Calculated properties

compound; space group; case; method; remark; result; observed
SrCuTeO6; P-31c; -; SevenNet-l3i5 (machine-learned potential); -; volume 14.0 Å³ per atom; -
LaCoZn3; Pm-3m; -; DFT (r2SCAN); -; net moment 0.21 μB per atom; -
SnBiTe3; R-3; -; rev-vdW-DF2; -; "lattice constant a 7.537 Å; lattice constant c 21.68 Å; density 6.639 g/cm³; mean distance to the nearest neighbour 2.874 Å"; -
Al7N2P5; I-4m2; -; DFT (r2SCAN); doubtful; hole mass (harmonic mean over directions) 0.408 m_e; -
SnMo3S2Se4Te2; P3m1; -; DFT (PBEsol); -; density of states within about 0.4 eV of the Fermi level 0.206 states/eV per atom; -
Rh3Co; P63/mmc; -; DFT (PBEsol); doubtful; energy of formation 0.05 eV per atom; -
alpha-quartz SiO2; P3221; -; BKS (force field); -; energy relative to the I41/amd structure -230.7 meV/atom; -
LaZr2Pd2; I4/mmm; -; BEEF-vdW; -; energy of formation -0.42 eV per atom; -
Cu2HgSnS4; I-42m; uniaxial [100] strain of -1.5%; DFT (PBEsol); -; volume 20.9 Å³ per atom; -
CaPdPO6; P312; -; DFT (PBEsol); -; lowest optical phonon at the zone centre (negative if imaginary) 188.8 cm⁻¹; -
Hg5ZnSe5Te; P3; biaxially strained by +1% in the (0001) plane; DFT (r2SCAN); -; "energy relative to the unstrained cell 1.443 meV/atom; mean in-plane stress, positive in tension 0.819 GPa"; -
rock salt potassium bromide; -; uniaxial [111] strain of -3%; DFT (PBEsol); -; static permittivity 5.2; unstrained KBr (B1, Fm-3m): static permittivity = 4.9 (at 100 Hz to 10 GHz)
FeNiTi2O6; R3; -; PBEsol+DMFT; -; "largest lasting moment of a d shell in the paramagnet 3.805 μB; largest instantaneous moment of a d shell 3.834 μB"; -
MnFe3PtNi; Pmm2; at 2.5 GPa; MACE-MPA-0 (machine-learned potential); -; volume 12.3 Å³ per atom; -
BaPbBr; R-3m; in the BaPbI lattice; SevenNet-0+D3(BJ) (machine-learned potential); -; "elastic constant C44 6.29 GPa; Poisson's ratio (Hill average) 0.235"; -
ordered Ti0.5Zr0.5N; C2/m; -; DFT (r2SCAN); -; "shortest distance from Zr to its first shell of neighbours 2.220 Å; longest distance from Zr to its first shell of neighbours 2.292 Å"; -